Computed values

r2SCAN+rVV10 run on amorphous Si3N4 film surface with NH2 and NH site densities of 4.3 and 4.3 nm⁻², respectively, CF3C2H4SH adsorbed, simulation cell cross-section 1.16 nm² (remark: not checked against measurements; one patch of a glass that a learned potential made; the slab has a lower form) finished: E_ads of the molecule (negative = bound) = -0.79 eV